Computed values

Crystal	Space group	Theory	Result
C3H5Cl3MnN2	C2/c	r²SCAN+rVV10	Vzz at the Mn nucleus -1.78 ×10²¹ V/m²; Mn quadrupolar asymmetry parameter ηQ 0.61; modulus of the manganese nuclear quadrupole coupling e²Qq/h 14.2 MHz; highest pure quadrupole resonance frequency of manganese 4.01 MHz
ZrCu2Tl2Se4	C2/m	DFT (r2SCAN)	Vzz at the Zr nucleus -2.68 ×10²¹ V/m²; Zr quadrupolar asymmetry parameter ηQ 0.56; modulus of the zirconium nuclear quadrupole coupling e²Qq/h 11.4 MHz; highest pure quadrupole resonance frequency of zirconium 3.24 MHz
Fr2LiAsO4	Cmc21	DFT (r2SCAN)	Vzz at the Li nucleus 0.151 ×10²¹ V/m²; Li quadrupolar asymmetry parameter ηQ 0.63; modulus of the lithium nuclear quadrupole coupling e²Qq/h 0.146 MHz; highest pure quadrupole resonance frequency of lithium 0.078 MHz; Vzz at the As nucleus 1.49 ×10²¹ V/m²; As quadrupolar asymmetry parameter ηQ 0.41
In6IBr5	C2/m	r²SCAN+rVV10	Vzz at the I nucleus 9.13 ×10²¹ V/m²; I quadrupolar asymmetry parameter ηQ 0.88; modulus of the iodine nuclear quadrupole coupling e²Qq/h 152 MHz; highest pure quadrupole resonance frequency of iodine 41.0 MHz
RbCuCl4	P21/c	r²SCAN+rVV10	Vzz at the Rb nucleus -2.28 ×10²¹ V/m²; Rb quadrupolar asymmetry parameter ηQ 0.98; modulus of the rubidium nuclear quadrupole coupling e²Qq/h 7.36 MHz; highest pure quadrupole resonance frequency of rubidium 4.23 MHz; Vzz at the Cu nucleus -12.5 ×10²¹ V/m²; Cu quadrupolar asymmetry parameter ηQ 0.07
Ba2CoMnAl2F14	C2/c	r²SCAN+U	Vzz at the Al nucleus -0.81 ×10²¹ V/m²; Al quadrupolar asymmetry parameter ηQ 0.24; modulus of the aluminum nuclear quadrupole coupling e²Qq/h 2.87 MHz; highest pure quadrupole resonance frequency of aluminum 0.852 MHz
Zn2Ir2Ti3	Cmmm	DFT (r2SCAN)	Vzz at the Zn nucleus 7.74 ×10²¹ V/m²; Zn quadrupolar asymmetry parameter ηQ 0.30; modulus of the zinc nuclear quadrupole coupling e²Qq/h 22.8 MHz; highest pure quadrupole resonance frequency of zinc 6.74 MHz
C15H14BrCuN3O2	P-1	r²SCAN+rVV10	Vzz at the Cu nucleus -10.2 ×10²¹ V/m²; Cu quadrupolar asymmetry parameter ηQ 0.72; modulus of the copper nuclear quadrupole coupling e²Qq/h 54.4 MHz; highest pure quadrupole resonance frequency of copper 29.5 MHz; Vzz at the Br nucleus 19.5 ×10²¹ V/m²; Br quadrupolar asymmetry parameter ηQ 0.72